DFT results

Q: What does LC-ωPBE-D3(BJ)/SMD//B3LYP-D4 with no outer waters give for the aqueous equilibrium [Hf(OH)6]²⁻ + C4H6O5 ⇌ [Hf(C4H3O5)(OH)3]²⁻ + 3 H2O (ligand, in any protonation state: L-malate) (remark: not checked against measurements, and ωB97M-V/SMD's mean absolute error on binding constants is 9.3 log units)?
A: The log10 equilibrium constant (25 °C) is 25.8.

Q: What does ωB97M-V/C-PCM//B3LYP-D4 with no outer waters give for the aqueous ligand substitution [NbO(OH)3(H2O)2] + C2H4O2 → [NbO(C2H3O2)(OH)2(H2O)2] + H2O (ligand, in any protonation state: acetate) (remark: not checked against measurements, and ωB97M-V/SMD's mean absolute error on binding constants is 9.3 log units)?
A: The log10 equilibrium constant (25 °C) is 1.6.

Task: estimate the ωB97M-V/SMD//B3LYP-D4 with no outer waters result for the aqueous conversion of [Mo(OH)4(H2O)2] and C6H6O2 into [Mo(C6H4O2)(OH)2(H2O)2] with elimination of 2 H2O (ligand, in any protonation state: catecholate) (remark: not checked against measurements, and ωB97M-V/SMD's mean absolute error on binding constants is 9.3 log units).
Answer: log10 equilibrium constant (25 °C) 7.9 and ΔrG° at 25 °C -45.2 kJ mol⁻¹

Task: estimate the ωB97M-V/SMD//B3LYP-D4 with no outer waters result for the aqueous-phase conversion of [MoO2(C3H2O4)(OH)(H2O)]⁻ to [MoO2(C3H2O4)(C3H3O4)(H2O)]⁻ by C3H4O4 with release of H2O (ligand, in any protonation state: malonate) (remark: not checked against measurements, and ωB97M-V/SMD's mean absolute error on binding constants is 9.3 log units).
Answer: log10 equilibrium constant (25 °C) -0.9 and ΔrG° at 25 °C 5.3 kJ mol⁻¹